First-principles data

[HSE06-D3(BJ)//r2SCAN+rVV10 with a ωB97M-V cluster correction] bare α-quartz SiO2(0001), dangling bonds closed as Si–O–Si bridges, etch step (*O)3SiF + HF(g) → (*O)2SiF2 + *OH (HF breaking the Si-O back bond; once the site has reacted with 1 HF), supercell cross-section 1.44 nm² (remark: r2SCAN+rVV10 missed its lab check on barriers): activation barrier (from the adsorbed state) = 1.24 eV, transition-state energy (relative to the separated reactants) = 0.95 eV, reverse barrier = 0.74 eV
[RPBE//r2SCAN+rVV10] (0001) surface of β-Si3N4 terminated by OH (6.0 nm⁻²) and NH (6.0 nm⁻²), etch step (*N)2(*NH)Si(OH) + H2O(g) + H2O(g) → (*N)(*NH)Si(OH)2 + *NH + H2O(g) (H2O breaking the Si-N back bond (to *N), with a second H2O as the proton's relay), supercell cross-section 1.50 nm² (remark: r2SCAN+rVV10 missed its lab check on barriers; the surface is metastable, as it has a lower form): activation barrier (from the adsorbed state) = 2.39 eV, transition-state energy (relative to the separated reactants) = 1.91 eV, reverse barrier (from an intermediate) = 0.73 eV
[r2SCAN+rVV10] bare Ge(111), with adatoms and rest atoms (2×2), etch step CF3I(g) → CF3 (on 1 Ge) + I (on 1 Ge) (CF3I breaking its C-I bond), supercell cross-section 1.66 nm² (remark: not checked against measurements): activation barrier (from the adsorbed state) = 0.53 eV, transition-state energy (relative to the separated reactants) = 0.10 eV, reverse barrier = 2.17 eV
[HSE06-D3(BJ)//r2SCAN+rVV10] bromine-terminated silicon (111) with one Si-Br bond per top-layer atom, etch step (*Si)3SiBr + H2O(g) → (*Si)3Si(OH) + HBr(g) (H2O replacing Br), supercell cross-section 1.15 nm² (remark: r2SCAN+rVV10 missed its lab check on barriers; a higher saddle may lie on the way): activation barrier (from the adsorbed state) = 1.68 eV, transition-state energy (relative to the separated reactants) = 1.54 eV, reverse barrier (from the adsorbed products) = 1.61 eV